Simulation summary

compound, space group, theory, minimum distance from Ag to its nearest neighbors [Å], longest center-to-vertex distance in the Ag coordination polyhedron [Å]
Ag4ScSr2YZn4, #12, r2SCAN meta-GGA, 2.588, 3.065
AgAsLi2S3Se, #8, HSE06 hybrid DFT, 2.592, 2.690
Ag7Pb3, #12, r2SCAN meta-GGA, 2.970, 3.289
Ag4Sn, #12, r2SCAN meta-GGA, 2.905, 3.014